Simulation summary

[LDA] parallel bilayer of boron phosphide on MoS2 in AbA Ca stacking, stacking listed bottom to top, anions in uppercase, layers strained to a common in-plane lattice constant (remark: not checked against measurements): energy relative to AbA Bc stacking = 45.48 meV per unit cell, interlayer spacing between the facing atomic planes = 3.493 Å, electrostatic potential step (vacuum above minus below) = 236.4 mV, interlayer breathing mode of rigid layers = 49.0 cm-1